Computed values

[r2SCAN+U+rVV10] LiWCl6 (P1): electrons per atom (filled shells, W 5d) = 4.1, electrons per atom (filled shells, Cl 3p) = 5.4, band centre from the valence band top (filled shells, Cl 3p) = -2.69 eV
[r2SCAN+U] Zn2FeTeO6 (P1): electrons per atom (filled shells, Zn 3d) = 9.9, band centre from the valence band top (filled shells, Zn 3d) = -5.80 eV, electrons per atom (filled shells, Fe 3d) = 6.2, band centre from the valence band top (filled shells, Fe 3d) = -3.35 eV, electrons per atom (filled shells, Te 5s) = 0.7, band centre from the valence band top (filled shells, Te 5s) = -11.28 eV
[r2SCAN+U] PuTcF7 (P2_1): electrons per atom (filled shells, F 2p) = 5.5, band centre from the valence band top (filled shells, F 2p) = -5.56 eV
[r2SCAN meta-GGA] CaZnSnO4 (Imma): electrons per atom (filled shells, Zn 3d) = 10, band centre from the valence band top (filled shells, Zn 3d) = -4.38 eV, electrons per atom (filled shells, Sn 5s) = 0.7, band centre from the valence band top (filled shells, Sn 5s) = -6.49 eV, electrons per atom (filled shells, Sn 5p) = 0.9, band centre from the valence band top (filled shells, Sn 5p) = -4.01 eV
[r2SCAN+rVV10] KNaHg2Br6 (R-3): electrons per atom (filled shells, K 3p) = 6.0, band centre from the valence band top (filled shells, K 3p) = -11.51 eV, electrons per atom (filled shells, Hg 5d) = 10, band centre from the valence band top (filled shells, Hg 5d) = -5.42 eV, electrons per atom (filled shells, Br 4p) = 5.6, band centre from the valence band top (filled shells, Br 4p) = -1.00 eV
[r2SCAN+U] BiMg30NiO32 (Pmmm): electrons per atom (filled shells, Bi 6s) = 1.7, band centre from the valence band top (filled shells, Bi 6s) = -10.68 eV, electrons per atom (filled shells, Bi 6p) = 1.4, band centre from the valence band top (filled shells, Bi 6p) = -8.42 eV, electrons per atom (filled shells, Ni 3d) = 8.9, band centre from the valence band top (filled shells, Ni 3d) = -1.91 eV
[r2SCAN meta-GGA] Sc2Ru (I4/mmm): electrons per atom (filled shells, Sc 3d) = 1.8, band centre from the Fermi level (filled shells, Sc 3d) = -1.95 eV, electrons per atom (filled shells, Ru 4d) = 7.5, band centre from the Fermi level (filled shells, Ru 4d) = -2.45 eV
[r2SCAN meta-GGA] Sc2Ti2CBi2 (I4/mmm): electrons per atom (filled shells, Sc 3d) = 1.9, band centre from the Fermi level (filled shells, Sc 3d) = -2.38 eV, electrons per atom (filled shells, Ti 3d) = 2.9, band centre from the Fermi level (filled shells, Ti 3d) = -2.17 eV, electrons per atom (filled shells, C 2p) = 3.5, band centre from the Fermi level (filled shells, C 2p) = -3.65 eV
[r2SCAN meta-GGA] K3In(AsO4)2 (C2/m): electrons per atom (filled shells, K 3p) = 6.0, band centre from the valence band top (filled shells, K 3p) = -11.38 eV, electrons per atom (filled shells, In 5s) = 0.5, band centre from the valence band top (filled shells, In 5s) = -5.54 eV, electrons per atom (filled shells, In 5p) = 0.7, band centre from the valence band top (filled shells, In 5p) = -3.92 eV
[r2SCAN meta-GGA] TiNb2Rh9 (P4/mmm): electrons per atom (filled shells, Ti 3d) = 2.7, band centre from the Fermi level (filled shells, Ti 3d) = -2.40 eV, electrons per atom (filled shells, Nb 4d) = 4.0, band centre from the Fermi level (filled shells, Nb 4d) = -3.21 eV, electrons per atom (filled shells, Rh 4d) = 8.2, band centre from the Fermi level (filled shells, Rh 4d) = -2.96 eV
[r2SCAN meta-GGA] Sc2Ni17C3 (R-3m): electrons per atom (filled shells, Sc 3d) = 1.8, band centre from the Fermi level (filled shells, Sc 3d) = -2.93 eV, electrons per atom (filled shells, Ni 3d) = 8.8, band centre from the Fermi level (filled shells, Ni 3d) = -2.15 eV, electrons per atom (filled shells, C 2p) = 3.4, band centre from the Fermi level (filled shells, C 2p) = -5.60 eV
[r2SCAN+U] BiIn2CrO6 (R3): electrons per atom (filled shells, In 5p) = 0.7, band centre from the valence band top (filled shells, In 5p) = -4.07 eV, electrons per atom (filled shells, Cr 3d) = 4.1, band centre from the valence band top (filled shells, Cr 3d) = -2.12 eV, electrons per atom (filled shells, O 2p) = 5.0, band centre from the valence band top (filled shells, O 2p) = -3.12 eV
[r2SCAN+rVV10] YAgCdCl6 (P-31c): electrons per atom (filled shells, Ag 4d) = 9.9, band centre from the valence band top (filled shells, Ag 4d) = -1.36 eV, electrons per atom (filled shells, Y 4d) = 1.6, electrons per atom (filled shells, Cd 4d) = 10, band centre from the valence band top (filled shells, Cd 4d) = -7.40 eV, electrons per atom (filled shells, Cl 3p) = 5.5
[r2SCAN+U] Sr5Ti4MoO15 (Cmmm): electrons per atom (filled shells, Ti 3d) = 1.9, band centre from the Fermi level (filled shells, Ti 3d) = -5.04 eV, electrons per atom (filled shells, Mo 4d) = 3.8, band centre from the Fermi level (filled shells, Mo 4d) = -4.66 eV, electrons per atom (filled shells, O 2p) = 5.1, band centre from the Fermi level (filled shells, O 2p) = -4.11 eV
[r2SCAN meta-GGA] ZrTiIr (Pnma): electrons per atom (filled shells, Zr 4d) = 3.0, band centre from the Fermi level (filled shells, Zr 4d) = -2.32 eV, electrons per atom (filled shells, Ti 3d) = 2.8, band centre from the Fermi level (filled shells, Ti 3d) = -2.08 eV, electrons per atom (filled shells, Ir 5d) = 7.9, band centre from the Fermi level (filled shells, Ir 5d) = -3.45 eV
[r2SCAN+U] Mn2V3W(PO4)6 (P1): electrons per atom (filled shells, Mn 3d) = 5.1, band centre from the valence band top (filled shells, Mn 3d) = -3.44 eV, electrons per atom (filled shells, V 3d) = 3.0, band centre from the valence band top (filled shells, V 3d) = -2.46 eV, electrons per atom (filled shells, W 5d) = 3.3, band centre from the valence band top (filled shells, W 5d) = -6.02 eV
[r2SCAN meta-GGA] Ba2MgPt3Ge4 (P-4m2): electrons per atom (filled shells, Ge 4p) = 3.2, band centre from the Fermi level (filled shells, Ge 4p) = -2.83 eV
[r2SCAN meta-GGA] Na3Sc2InSe6 (C2/m): electrons per atom (filled shells, Sc 3d) = 1.6, electrons per atom (filled shells, In 5s) = 1.0, band centre from the valence band top (filled shells, In 5s) = -5.74 eV, electrons per atom (filled shells, In 5p) = 1.6, electrons per atom (filled shells, Se 4p) = 4.9, band centre from the valence band top (filled shells, Se 4p) = -1.85 eV
[r2SCAN meta-GGA] K5AmO5 (C2/m): electrons per atom (filled shells, O 2p) = 5.0, band centre from the valence band top (filled shells, O 2p) = -1.92 eV
[r2SCAN meta-GGA] Sr2Ag3ZnGe4 (P-4m2): electrons per atom (filled shells, Ge 4p) = 3.4, band centre from the Fermi level (filled shells, Ge 4p) = -2.59 eV
[r2SCAN+rVV10] Y4PtTe2Se (P2/m): electrons per atom (filled shells, Te 5p) = 4.6, band centre from the Fermi level (filled shells, Te 5p) = -3.89 eV, electrons per atom (filled shells, Se 4p) = 4.6, band centre from the Fermi level (filled shells, Se 4p) = -4.82 eV
[r2SCAN meta-GGA] KAg2IrF8 (P2/m): electrons per atom (filled shells, F 2p) = 5.6, band centre from the Fermi level (filled shells, F 2p) = -4.35 eV
[r2SCAN meta-GGA] Sc3RhAg (Cmcm): electrons per atom (filled shells, Sc 3d) = 1.8, band centre from the Fermi level (filled shells, Sc 3d) = -1.66 eV, electrons per atom (filled shells, Rh 4d) = 8.5, band centre from the Fermi level (filled shells, Rh 4d) = -2.60 eV, electrons per atom (filled shells, Ag 4d) = 9.7, band centre from the Fermi level (filled shells, Ag 4d) = -5.71 eV
[r2SCAN meta-GGA] SrV2As2 (I4/mmm): electrons per atom (filled shells, V 3d) = 4.0, band centre from the Fermi level (filled shells, V 3d) = -1.63 eV, electrons per atom (filled shells, As 4s) = 1.7, band centre from the Fermi level (filled shells, As 4s) = -11.23 eV, electrons per atom (filled shells, As 4p) = 4.2, band centre from the Fermi level (filled shells, As 4p) = -3.27 eV
[r2SCAN meta-GGA] SmIr2Ge2 (P4/nmm): electrons per atom (filled shells, Sm 5d) = 2.1, band centre from the Fermi level (filled shells, Sm 5d) = -2.79 eV, electrons per atom (filled shells, Ir 5d) = 8.1, band centre from the Fermi level (filled shells, Ir 5d) = -3.09 eV, electrons per atom (filled shells, Ge 4s) = 1.3, band centre from the Fermi level (filled shells, Ge 4s) = -9.60 eV
[r2SCAN+rVV10] Tl2Pu2TeSe6 (C2/m): electrons per atom (filled shells, Tl 6s) = 1.9, band centre from the valence band top (filled shells, Tl 6s) = -4.82 eV, electrons per atom (filled shells, Tl 6p) = 1.0, electrons per atom (filled shells, Pu 6d) = 2.0, electrons per atom (filled shells, Pu 5f) = 5.3, band centre from the valence band top (filled shells, Pu 5f) = -0.69 eV
[r2SCAN meta-GGA] YRu2Ge2 (I4/mmm): electrons per atom (filled shells, Y 4d) = 1.8, band centre from the Fermi level (filled shells, Y 4d) = -2.60 eV, electrons per atom (filled shells, Ru 4d) = 7.5, band centre from the Fermi level (filled shells, Ru 4d) = -2.24 eV, electrons per atom (filled shells, Ge 4s) = 1.3, band centre from the Fermi level (filled shells, Ge 4s) = -9.34 eV
[r2SCAN+rVV10] KLaTeS (R3m): electrons per atom (filled shells, K 3p) = 6.0, band centre from the valence band top (filled shells, K 3p) = -13.42 eV, electrons per atom (filled shells, La 5d) = 1.8, electrons per atom (filled shells, La 4f) = 0.2, band centre from the valence band top (filled shells, La 4f) = -1.09 eV, electrons per atom (filled shells, Te 5s) = 1.7
[r2SCAN meta-GGA] LaPt2In2 (I4/mmm): electrons per atom (filled shells, In 5s) = 1.1, band centre from the Fermi level (filled shells, In 5s) = -6.12 eV, electrons per atom (filled shells, In 5p) = 2.1, band centre from the Fermi level (filled shells, In 5p) = -3.55 eV
[r2SCAN meta-GGA] Pd3PtAl4 (R3): electrons per atom (filled shells, Pd 4d) = 9.3, band centre from the Fermi level (filled shells, Pd 4d) = -3.80 eV, electrons per atom (filled shells, Pt 5d) = 9.0, band centre from the Fermi level (filled shells, Pt 5d) = -4.05 eV, electrons per atom (filled shells, Al 3p) = 2.2, band centre from the Fermi level (filled shells, Al 3p) = -4.08 eV
[r2SCAN meta-GGA] V3Zn2N (P4_132): electrons per atom (filled shells, V 3d) = 4.0, band centre from the Fermi level (filled shells, V 3d) = -2.03 eV, electrons per atom (filled shells, Zn 3d) = 9.9, band centre from the Fermi level (filled shells, Zn 3d) = -7.64 eV, electrons per atom (filled shells, N 2p) = 4.2, band centre from the Fermi level (filled shells, N 2p) = -5.73 eV
[r2SCAN meta-GGA] Pd8Au2Sn (C2/m): electrons per atom (filled shells, Pd 4d) = 9.4, band centre from the Fermi level (filled shells, Pd 4d) = -2.38 eV, electrons per atom (filled shells, Au 5d) = 9.7, band centre from the Fermi level (filled shells, Au 5d) = -3.98 eV, electrons per atom (filled shells, Sn 5s) = 1.3, band centre from the Fermi level (filled shells, Sn 5s) = -8.23 eV